formula  symmetry  theory  remark  energy relative to the zinc blende structure [meV/atom]
wurtzite GaP  P63mc, no. 186  revPBE  -  9.53
CdS  P-6m2, no. 187  MACE-MPA-0 (machine-learned potential)  doubtful: it includes the strain energy of another functional's geometry  278.5